[r²SCAN] stannite Cu2HgSiTe4 [I-42m], +1.5% uniaxial strain along [110], other dimensions held: mean nearest-neighbor separation = 2.606 angstrom, minimum first-shell distance around Cu = 2.583 angstrom, longest Cu–neighbour distance in the first coordination sphere = 2.589 angstrom
[LDA] CuC2N2S2 [P-1]: formation enthalpy = 0.20 eV per atom
[rev-vdW-DF2] Ge2SbGaTe5 [P3m1], +0.75% (0001) biaxial strain: electronic density of states near the Fermi level (within about 0.2 eV) = 0.281 states/eV per atom
[PBE+D3(BJ)] TlSbO2 [P4mm], -0.75% biaxial strain in the (001) plane (remark: without LO-TO splitting): highest optical phonon frequency at Γ = 467 cm⁻¹
[GGA-PBEsol] ordered Sn0.5Ge0.25Si0.25 [Pmm2], +1.5% (001) biaxial strain: cell volume per atom = 28.0 Å³ per atom
[r²SCAN] cubic SrTiO3, under 4.5 GPa pressure: bulk elastic modulus = 209 GPa [lab value: SrTiO3 (cubic, Pm-3m) at ambient pressure: bulk modulus 183 GPa (polycrystal, 293 K)]
[PBE+U] Sr2TiPbO6 [I4/m]: electron effective mass = 0.38 mₑ
[r²SCAN+rVV10] CdGeO2 [P4mm]: cell volume per atom = 13.7 Å³ per atom
[SevenNet-l3i5 (machine-learned potential)] GeSc2Se2Te2 [Imm2]: cell volume per atom = 26.7 Å³ per atom
[GGA-PBE] Sr2CuCl4I2 [I4/mmm]: electronic density of states near the Fermi level (within about 0.2 eV) = 0.372 states/eV per atom
[GGA-PBEsol] ordered SrHf0.5Ti0.5O3 [P4/mmm]: cell volume per atom = 12.9 Å³ per atom
[GGA-PBEsol] Zr2TlC MAX phase, -3% (11-20) biaxial strain: cell length a = 3.280 angstrom, cell length c = 14.42 angstrom, mass per unit volume = 9.630 g/cm3, mean nearest-neighbor separation = 2.443 angstrom, minimum first-shell distance around C = 2.234 angstrom, longest C–neighbour distance in the first coordination sphere = 2.282 angstrom [lab value: unstrained Zr2TlC (M2AX (211 MAX phase), P63/mmc): a = 3.36, c = 14.78 Å, density 9.17 g/cm³ (theoretical density from lattice parameters)]